{"formula": "Y3GaO6", "sg": "#36", "xc": "r2SCAN with independent particles and HSE06's gap, at long wavelengths", "static birefringence Δn (IPA)": 0.033, "static refractive index in the independent-particle approximation": 1.91}
{"formula": "CaSb2Te4", "sg": "#166", "xc": "r2SCAN with independent particles and HSE06's gap, at long wavelengths", "static birefringence Δn (IPA)": 0.431, "static refractive index in the independent-particle approximation": 4.60}
{"formula": "Ca3Mo2O7", "sg": "Cc", "xc": "r2SCAN+U with independent particles and r2SCAN+U's gap, at long wavelengths", "static birefringence Δn (IPA)": 0.242, "static refractive index in the independent-particle approximation": 2.32}